Crystal; Case; Functional; Remark; Result
regular Hf-O bond near the interface of monoclinic HfO2(001) on amorphous SiO2; 0.3 Å into the monoclinic HfO2 from interface 1, total charge 0, reaction: Hf-O + HF → Hf-F + H-O; r2SCAN+rVV10; "one path at one site in one model; the bonds that change differ from those named; not checked against measurements"; "energy of the initial state relative to the neutral site alone and HF in the gas -0.58 eV; energy of the transition state relative to the neutral site alone and HF in the gas -0.33 eV; energy of the final state relative to the neutral site alone and HF in the gas -0.70 eV"
regular Si-N bond near the interface of nitrided SiO2 on 4H-SiC(11-20); 0.8 Å into the 4H-SiC from interface 1, total charge 0, reaction: among the atoms of Si-N + HF, a step that breaks F-H and forms Si-F and N-H; DFT-r2SCAN; "one path at one site in one model; not checked against measurements"; "energy of the initial state relative to the neutral site alone and HF in the gas -0.06 eV; energy of the final state relative to the neutral site alone and HF in the gas 0.39 eV"
an O vacancy near the interface of HfO2/SiO2 on Si(001); 0.7 Å into the amorphous SiO2 from interface 1, the upper (001) face of Si against SiO2, total charge 0, reaction: Si-Si + HF → Si-F + H-Si; r2SCAN+rVV10; "one path at one site in one model; an end point may not be fully relaxed; the reactants have a lower arrangement; not checked against measurements"; energy of the initial state relative to the neutral site alone and HF in the gas -0.42 eV
ordinary Hf–O bond in the vicinity of the interface of amorphous HfO₂ on amorphous InGaZn₄O₇; 1.7 Å into the amorphous HfO2 from interface 2, total charge 0, reaction: among the atoms of Hf-O + HF, a step that breaks In-F, Zn-F, Hf-O, Hf-O and O-H and forms Zn-O, O-H, Hf-F and Hf-F; HISS; "one path at one site in one model; not checked against measurements"; "energy of the initial state relative to the neutral site alone and HF in the gas -0.44 eV; energy of the final state relative to the neutral site alone and HF in the gas 0.60 eV"
ordinary Ga–O bond in the vicinity of the interface of amorphous Al₂O₃ on amorphous In₃GaZn₂O₈; 0.4 Å into the amorphous Al2O3 from interface 1, total charge 0, reaction: Ga-O + HF → Ga-F + H-O; HISS; "one path at one site in one model; an end point may not be fully relaxed; not checked against measurements"; "energy of the initial state relative to the neutral site alone and HF in the gas 0.19 eV; energy of the transition state relative to the neutral site alone and HF in the gas 0.36 eV; energy of the final state relative to the neutral site alone and HF in the gas 0.19 eV"
ordinary Al–O bond in the vicinity of the interface of amorphous Al₂O₃ on amorphous InGaZnO₄; 0.3 Å into the amorphous InGaZnO4 from interface 1, total charge 0, reaction: among the atoms of Al-O + HF, a step that breaks In-O, In-O, In-O, In-O, In-O, O-Al and O-H and forms In-F, In-O, In-O, In-O, In-O, O-Al and O-H; RPBE; "one path at one site in one model; may include a change elsewhere in the stack; not checked against measurements"; "energy of the initial state relative to the neutral site alone and HF in the gas 0.06 eV; energy of the final state relative to the neutral site alone and HF in the gas 0.31 eV"
a regular Si-N bond near the interface of Si3N4 on the polar faces of GaN; 1.1 Å into the amorphous Si3N4 from interface 2, the N face, (000-1), of GaN against Si3N4, total charge 0, reaction: Si-N + HF → Si-F + H-N; DFT-r2SCAN; "one path at one site in one model; the bonds that change differ from those named; may include a change elsewhere in the stack; not checked against measurements"; "energy of the initial state relative to the neutral site alone and HF in the gas -0.54 eV; energy of the transition state relative to the neutral site alone and HF in the gas 2.38 eV; energy of the final state relative to the neutral site alone and HF in the gas -0.86 eV"
regular homopolar Ge-Ge bond near the GeO₂/Ge(001) interface; 1.1 Å into the Ge from interface 1, total charge 0, reaction: Ge-Ge + HF → Ge-F + H-Ge; RPBE; "one path at one site in one model; not checked against measurements"; "energy of the initial state relative to the neutral site alone and HF in the gas 0.21 eV; energy of the final state relative to the neutral site alone and HF in the gas 1.66 eV"
a regular Hf-O bond near the interface of amorphous HfO2 on amorphous InGa3Zn2O8; 3.0 Å into the amorphous HfO2 from interface 1, total charge 0, reaction: among the atoms of Hf-O + HF, a step that breaks O-Hf, O-H, O-Hf, O-Hf, Hf-O, Hf-O and Hf-F and forms Zn-O, O-Hf, O-Hf, O-Hf, O-Hf, O-Hf, O-H, Hf-F, Hf-O, Hf-F and Hf-O; r2SCAN+rVV10; "one path at one site in one model; may include a change elsewhere in the stack; not checked against measurements"; "energy of the initial state relative to the neutral site alone and HF in the gas -1.05 eV; energy of the final state relative to the neutral site alone and HF in the gas -1.01 eV"
V_O near the a-SiO₂/a-InGaZnO₄ interface, model 2; 5.4 Å into the amorphous SiO2 from interface 1, total charge 0, reaction: Si-Si + HF → Si-F + H-Si; HISS; "one path at one site in one model; not checked against measurements"; "energy of the initial state relative to the neutral site alone and HF in the gas -0.33 eV; energy of the transition state relative to the neutral site alone and HF in the gas 1.92 eV; energy of the final state relative to the neutral site alone and HF in the gas -1.23 eV"
ordinary Hf–O bond in the vicinity of the interface of amorphous HfO₂ on amorphous In₂O₃; 2.0 Å into the amorphous HfO2 from interface 1, total charge 0, reaction: among the atoms of Hf-O + HF, a step that breaks In-O, In-O, In-O, In-O, In-O, Hf-O, Hf-O, Hf-F, Hf-O, Hf-O and Hf-F and forms In-O, In-O, In-O, In-O, Hf-O, Hf-O, Hf-F, Hf-F, Hf-O and Hf-O; HISS; "one path at one site in one model; may include a change elsewhere in the stack; not checked against measurements"; "energy of the initial state relative to the neutral site alone and HF in the gas -1.16 eV; energy of the final state relative to the neutral site alone and HF in the gas -0.49 eV"
regular homopolar Si-Si bond near the SiO₂/Si(001) interface; 0.2 Å into the amorphous SiO2 from interface 2, total charge 0, reaction: Si-Si + HF → Si-F + H-Si; RPBE; "one path at one site in one model; not checked against measurements"; "energy of the initial state relative to the neutral site alone and HF in the gas 1.63 eV; energy of the transition state relative to the neutral site alone and HF in the gas 2.41 eV; energy of the final state relative to the neutral site alone and HF in the gas 0.51 eV"
O vacancy near the interface of amorphous SiO₂ on single-layer MoS₂; 2.5 Å into the amorphous SiO2 from interface 1, total charge 0, reaction: Si-Si + HF → Si-F + H-Si; RPBE; "one path at one site in one model; not checked against measurements"; "energy of the initial state relative to the neutral site alone and HF in the gas -0.04 eV; energy of the transition state relative to the neutral site alone and HF in the gas 0.97 eV; energy of the final state relative to the neutral site alone and HF in the gas -2.42 eV"
regular homopolar Si-Si bond near the Si₄O₅N₂/Si(001) interface; 1.0 Å into the Si from interface 1, total charge 0, reaction: Si-Si + HF → Si-F + H-Si; DFT-HSE06; "one path at one site in one model; not checked against measurements"; "energy of the initial state relative to the neutral site alone and HF in the gas -0.06 eV; energy of the transition state relative to the neutral site alone and HF in the gas 1.44 eV; energy of the final state relative to the neutral site alone and HF in the gas -0.50 eV"
regular Al-O bond near the interface of Al2O3 on Ga-terminated GaAs(001); 1.2 Å into the amorphous Al2O3 from interface 1, the upper cation-terminated (001) face of GaAs against Al2O3, total charge 0, reaction: Al-O + HF → Al-F + H-O; DFT-r2SCAN; "one path at one site in one model; the bonds that change differ from those named; may include a change elsewhere in the stack; the start is hardly a minimum; not checked against measurements"; energy of the initial state relative to the neutral site alone and HF in the gas 0.61 eV
a regular Zn-O bond near the interface of amorphous HfO2 on amorphous InGaZnO4; 0.4 Å into the amorphous HfO2 from interface 1, total charge 0, reaction: among the atoms of Zn-O + HF, a step that breaks Ga-O, Ga-O, Zn-O, Zn-O, O-H, Hf-O and Hf-O and forms Zn-O, O-H and Hf-O; RPBE; "one path at one site in one model; not checked against measurements"; "energy of the initial state relative to the neutral site alone and HF in the gas -0.16 eV; energy of the final state relative to the neutral site alone and HF in the gas -0.14 eV"
ordinary Al–O bond in the vicinity of the interface of amorphous ZrO₂ on amorphous Al₂O₃; 1.0 Å into the amorphous Al2O3 from interface 1, total charge 0, reaction: among the atoms of Al-O + HF, a step that breaks Zr-F, Zr-F, O-Al, O-H and Al-O and forms O-H, Al-F and Al-F; RPBE; "one path at one site in one model; an end point may not be fully relaxed; not checked against measurements"; "energy of the initial state relative to the neutral site alone and HF in the gas 0.62 eV; energy of the final state relative to the neutral site alone and HF in the gas 0.56 eV"